Simulation summary

| compound | space group | case | method | remark | average nearest-neighbor outward relaxation at the defect site [Å] | largest host-atom relaxation distance [Å] |
|---|---|---|---|---|---|---|
| trigonal NbSi5C6 | P3m1 | neutral silicon monovacancy (V_Si) (site 5 of 5), 48 atoms/cell | PBE | - | 0.188 | 0.216 |
| InMnO3 | P63/mmc | neutral O vacancy (4-fold site), 30-atom cell | PBEsol | not the ground state | -0.061 | 0.090 |
| alpha-GeTe | - | neutral germanium-on-tellurium antisite defect (Ge_Te), 32 atoms/cell | PBE | - | -0.251 | 0.264 |
| KAg3Se2 | C2/m | neutral Ag vacancy (next to 6 Ag and 3 Se), 36-atom cell | PBE | - | -0.076 | 0.411 |
| CaMgHf2P4 | P4/mmm | neutral Ca vacancy, 32-atom cell | PBE | - | -0.145 | 0.196 |
| orthorhombic Ti3WC2 | Ima2 | neutral titanium monovacancy (V_Ti) (site 2 of 2), 24 atoms/cell | r2SCAN | - | -0.001 | 0.110 |
| Ga4TeSe3 | P3m1 | neutral Se vacancy (site 2 of 3), 32-atom cell | r2SCAN+D3(BJ) | - | -0.143 | 0.145 |
| orthorhombic RbKAl2F8 | Cmmm | neutral fluorine monovacancy (V_F) (site 3 of 3), 24 atoms/cell | PBEsol | - | -0.031 | 0.067 |
| orthorhombic TaWMo2P4 | Amm2 | neutral molybdenum monovacancy (V_Mo) (site 1 of 2), 24 atoms/cell | r2SCAN | - | -0.039 | 0.069 |
| orthorhombic ordered Sn0.5Ge0.5O2 | Pmn2_1 | neutral oxygen monovacancy (V_O) (next to 2 Ge and 1 Sn), 24 atoms/cell | PBEsol | - | -0.123 | 0.513 |
| rhombohedral ordered Sc0.75Al0.25N | R-3m | neutral nitrogen monovacancy (V_N) (next to 3 Al and 3 Sc), 32 atoms/cell | r2SCAN | - | 0.072 | 0.096 |
| orthorhombic ordered W0.5Mo0.5Se2 | Pmmn | neutral tungsten monovacancy (V_W), 24 atoms/cell | rev-vdW-DF2 | - | -0.053 | 0.066 |
| trigonal ordered Si0.5Ge0.5 | P3m1 | neutral germanium-on-silicon antisite defect (Ge_Si) (site 2 of 4), 32 atoms/cell | PBEsol | - | 0.034 | 0.042 |
| monoclinic ordered Hf0.5Zr0.5O2 | Pc | neutral oxygen monovacancy (V_O) (site 2 of 4), 24 atoms/cell | PBEsol | - | 0.015 | 0.081 |
| hexagonal MoB2 | P6_3/mmc | neutral molybdenum monovacancy (V_Mo), 48 atoms/cell | r2SCAN | - | -0.041 | 0.083 |
| hexagonal ordered Ge0.75Si0.25 | P6_3mc | neutral germanium monovacancy (V_Ge) (next to 1 Ge and 3 Si), 32 atoms/cell | LDA | - | -0.601 | 2.244 |